Computed values

amorphous In-Ga-Zn-O (In:Ga:Zn = 1:3:2), O atom (neighbours Ga at 1.81 Å (which has 4 O), In at 2.11 Å (5 O), In at 2.34 Å (5 O); 2.06 Å from the defect) at an O vacancy (charge +2; the missing O was bonded to 1 In, 1 Ga and 1 Zn; nearest metals Zn at 1.7 Å, Ga at 2.0 Å, In at 2.3 Å, Ga at 2.6 Å and Ga at 2.8 Å)
functional: LAK on r2SCAN geometries
remark: such values missed their lab check; a learned potential made the glass
quadrupole coupling C_Q of ¹⁷O: 5.89 MHz
field-gradient asymmetry η: 0.42

amorphous Ga2O3, O atom (bonded to 3 Ga; 3.62 Å from the defect) at an O vacancy (charge 0; the missing O was bonded to 3 Ga; nearest metals Ga at 1.6 Å, Ga at 1.6 Å, Ga at 3.0 Å, Ga at 3.1 Å and Ga at 3.8 Å)
functional: HSE06 on r2SCAN geometries
remark: such values missed their lab check; a learned potential made the glass
quadrupole coupling C_Q of ¹⁷O: 4.07 MHz

amorphous In-Ga mixed oxide with a molar In-to-Ga ratio of 1:2, O atom (bonded to 3 Ga; 1.55 Å from the defect) at an O vacancy (charge 0; the missing O was bonded to 1 In and 2 Ga; nearest metals Ga at 1.6 Å, Ga at 1.8 Å, In at 2.2 Å, Ga at 3.2 Å and Ga at 3.5 Å)
functional: HSE06 on r2SCAN geometries
remark: such values missed their lab check; a learned potential made the glass
quadrupole coupling C_Q of ¹⁷O: 3.76 MHz

amorphous In2O3, O atom (bonded to 4 In at 2.08 to 2.18 Å), defect-free, quenched sample 1
functional: LAK on r2SCAN geometries
remark: such values missed their lab check; a learned potential made the glass
quadrupole coupling C_Q of ¹⁷O: -1.97 MHz